Simulation summary

| compound | theory | conduction-band effective mass [m0] |
|---|---|---|
| tetragonal LiLuF4 | WC | 0.55 |